First-principles data

- Ti4InSiC2 (space group P-6m2): PET-OMAD-S (machine-learned potential) ΔHf -0.8 eV atom⁻¹
- anticotunnite Li2O, -1.5% (100) biaxial strain: PBEsol direction-averaged hole mass mh (harmonic mean) 1.470 m0, E_strain 2.562 meV/atom, ⟨σ∥⟩ (tension positive) -2.921 GPa